BiF5ORb2 (space group I4mm) by DFT (PBEsol) => heat of formation -2.15 eV/atom
Na2Li2ZrO4 (space group C2/m) by r2SCAN meta-GGA => heat of formation -2.50 eV/atom
CoGe (space group Pnma) by DFT-LDA (remark: doubtful: it includes the strain energy of another functional's geometry) => heat of formation -0.26 eV/atom
CHfN3Ti3 (space group P4/mmm) by WC (remark: doubtful: it includes the strain energy of another functional's geometry) => heat of formation -1.85 eV/atom
Pd3Sc2Zr (space group P4/mmm) by r2SCAN meta-GGA => heat of formation -0.81 eV/atom
HfScCu (space group I4mm) by TM (remark: doubtful: it includes the strain energy of another functional's geometry) => heat of formation -0.05 eV/atom
Mg6NSi2 (space group Fm-3m) by r2SCAN meta-GGA => heat of formation -0.29 eV/atom
AlHf4Ni (space group I422) by MACE-MPA-0 (machine-learned potential) => heat of formation -0.28 eV/atom
Ba2CdSeO6 (space group Fm-3m) by AM05 => heat of formation -1.79 eV/atom
Hf2Se4SnTe2 (space group C2/m) by r²SCAN+D3(BJ) => heat of formation -0.96 eV/atom
LiRh2NiC (space group P4/mmm) by r2SCAN meta-GGA => heat of formation -0.09 eV/atom
BeCd2ZnTe4 (space group R3m) by r2SCAN meta-GGA => heat of formation -0.48 eV/atom
Mg2Pt3Zr (space group P4/mmm) by DFT (PBEsol) => heat of formation -0.87 eV/atom
Ga2Al3PSb4 (space group R3m) by HSE06 hybrid DFT => heat of formation -0.31 eV/atom
MoNbW4 (space group P3m1) by PET-OMat-S (machine-learned potential) => heat of formation -0.04 eV/atom
H4Li2Mg (space group I4/mmm) by WC => heat of formation -0.26 eV/atom
Fe3Cu3Sb2As (space group P-6) by r2SCAN meta-GGA (remark: not the ground state) => heat of formation 0.24 eV/atom
Bi3GaHf2 (space group P-4m2) by r²SCAN+SOC => heat of formation -0.19 eV/atom
NbRu2Zr (space group Fm-3m) by MACE-MPA-0 (machine-learned potential) => heat of formation -0.40 eV/atom
BaO4Sr (space group Pmmm), 1/1 superlattice by mBEEF => heat of formation -2.14 eV/atom
C6Ge3Si (space group Cm) by vdW-DF3-opt2 (remark: doubtful: it includes the strain energy of another functional's geometry) => heat of formation 0.84 eV/atom
SnIn4Te7 (space group P-3m1) by r²SCAN+rVV10 => heat of formation -0.36 eV/atom
Hf4S2Se5Te (space group P3m1) by rVV10 => heat of formation -1.31 eV/atom
AlO3Y (space group R-3c) by WC (remark: doubtful: it includes the strain energy of another functional's geometry) => heat of formation -3.40 eV/atom [experiment: AlO3Y (perovskite, Pnma): formation enthalpy -1813.4 kJ/mol, or -3.7589 eV/atom (298 K)]
Co5Nb2Rh (space group I4/mmm) by HSE06 hybrid DFT => heat of formation 0.17 eV/atom
Al4N3P (space group P-43m) by r2SCAN meta-GGA => heat of formation -1.14 eV/atom
Ge3Ru6SiZn2 (space group I4mm) by DFT (PBEsol) => heat of formation -0.28 eV/atom
AsCuRb5Sb (space group R3m) by PET-MAD-S 1.6 (machine-learned potential) => heat of formation -0.45 eV/atom
MgPb2Sn2Te5 (space group R3m) by HSE06 hybrid DFT => heat of formation -0.47 eV/atom
In2GaAlP4 (space group P3m1) by DFT (PBEsol) => heat of formation -0.31 eV/atom
AuIn5Y (space group P4/mmm) by PET-OMAD-S (machine-learned potential) => heat of formation -0.33 eV/atom
Zr4InGa (space group C2/m) by PET-OMat-S (machine-learned potential) => heat of formation -0.30 eV/atom